Calculated properties

Task: estimate the DFT-r2SCAN result for tetragonal Al2Ni3 [P4/mmm, no. 123].
Answer: Bader partial charge averaged over Ni sites -1.27 e and Bader partial charge averaged over Al sites 1.91 e

Q: What does DFT-r2SCAN give for the 193Ir Mössbauer resonance in monoclinic IrRh2S6 [C2/m, no. 12]?
A: The δ(Ir) relative to metallic Ir is -0.44 mm/s.

Q: What does r2SCAN shifted to the HSE06 gap give for RbLiLu2O4 [Cmcm]?
A: The direct-transition absorption onset at α = 1 × 10⁴ cm⁻¹ is 5.69 eV, the computed offset of the absorption onset above the band gap is 0.41 eV, the direct-transition absorption onset at α = 10 × 10⁴ cm⁻¹ is 6.11 eV, the direct absorption coefficient at 589 nm is 0.00 per μm and the η_max of an ideal 0.5 μm thick solar cell (direct transitions only) is 0.0 %.

Task: estimate the DFT-r2SCAN result for tetragonal Au2MgMn [P4/mmm, no. 123].
Answer: DOS at the Fermi level (SOC included) 0.34 per eV per atom

Q: What does DFT-r2SCAN give for tetragonal Pd5Pt4Zn4 [I4/m, no. 87] (remark: metallic, and in good metals electrons carry most of the heat)?
A: The bulk/shear modulus ratio is 3.89, the longitudinal speed of sound is 4.28 km s⁻¹, the transverse acoustic velocity is 1.87 km s⁻¹, the mean sound velocity v_m is 2.11 km s⁻¹, the Debye temperature is 258 K and the minimum lattice thermal conductivity κ_min is 0.75 W m-1 K-1.

Task: estimate the DFT-r2SCAN result for ZnMnInS4 [Imma].
Answer: bulk modulus K 80 GPa

Task: estimate the DFT-r2SCAN result for monoclinic Co2Ni5Pd5 [C2/m, no. 12].
Answer: E_f 0.04 eV atom⁻¹

Task: estimate the DFT-HSE06 result for CrNb2Te6 [P-1].
Answer: computed band gap E_g 0.00 eV